Calculations on MnFeZrGe2 [I-4m2] (at 1.5 GPa) with PBEsol yield a calculated bandgap of 0.0 eV.
Calculations on FeAu4PdSb [P4/mmm] with MACE-MPA-0 (machine-learned potential) (remark: not the ground state) yield a bulk modulus of 97 GPa.
Calculations on ordered PbS0.625Se0.125Te0.25 [P2/m, monoclinic] with HSE06 yield a calculated lowest direct bandgap of 0.665 eV.
Calculations on ScCr2B6 (scandium chromium boride) [P6/mmm, hexagonal] with PBEsol yield a frequency of the lowest Γ-point optical mode (negative values denote imaginary frequencies) of 163.3 cm^-1.